GGA-PBEsol run on VW [Fd-3m], +0.75% biaxial strain in the (111) plane (remark: without LO-TO splitting) finished: highest zone-center phonon frequency = 290 cm-1
r²SCAN run on In4S4TeSe [C2/m] finished: formation energy = -0.6 eV/atom
RS-DDH run on In₂Al₃As₃P₂ [R3m], under biaxial strain of -1% in the (0001) plane finished: theoretical smallest direct gap = 2.111 eV
r²SCAN run on Al₂NP [Pmn2₁], under biaxial strain of +1% in the (001) plane finished: lowest optical phonon at the zone centre (negative if imaginary) = 109.1 cm⁻¹, mean lattice thermal conductivity at 300 K = 32.62 W/(m K), mean lattice thermal conductivity at 300 K with a single isotope of each element = 32.62 W/(m K)
r2SCAN+rVV10 run on intermetallic NbCo₅ [Cmmm] finished: net magnetic moment = 1.1 μB/atom
HSE run on Na₂GeBrCl₃ [Amm2] finished: density = 2.701 g/cm³, mean distance to the nearest neighbour = 2.744 Å, lattice constant a = 3.988 Å, lattice constant b = 11.74 Å, lattice constant c = 8.003 Å, mean distance from Br to its 4 nearest neighbours = 2.929 Å
r²SCAN run on SrZnPd2Ga [I-4m2] finished: theoretical band gap = 0.0 eV
HSE run on Nb₂AlC (niobium aluminum carbide) [R-3m], under biaxial strain of +1.5% in the (0001) plane (remark: without LO-TO splitting) finished: highest zone-center phonon frequency = 657 cm-1
PET-OMAD-S (machine-learned potential) run on Pb₇HgTe₈ (lead mercury telluride) [Pmmm] finished: volume = 33 Å³/atom
r2SCAN+rVV10 run on SnHfO3 [R3m] finished: volume = 14 Å³/atom
GGA-PBEsol run on LaZrPt2Ge2 [P-3m1] (remark: without LO-TO splitting) finished: highest zone-center phonon frequency = 220 cm-1
r²SCAN run on NbTiSi (niobium titanium silicide) [I4/mmm] finished: density of states within about 0.2 eV of the Fermi level = 0.600 states/eV per atom
PET-OMAD-S (machine-learned potential) run on Hf2ZrAlC4 [Pmmm] finished: shear modulus (Hill average) = 127.8 GPa, Young's modulus (Hill average) = 321.1 GPa, Poisson's ratio (Hill average) = 0.257, longitudinal speed of sound in a polycrystal = 6.534 km/s, transverse speed of sound in a polycrystal = 3.738 km/s, elastic Debye temperature = 542.0 K
EAM (force field) run on gamma titanium aluminide, under +1.2% shear between [001] and [110] (remark: without LO-TO splitting) finished: highest zone-center phonon frequency = 412 cm-1
HSE run on intermetallic Sr₂CuAl [R3m] (remark: without LO-TO splitting) finished: highest zone-center phonon frequency = 244 cm-1
LDA run on intermetallic TiNi₅ [Cmmm] finished: density of states within about 0.2 eV of the Fermi level = 1.028 states/eV per atom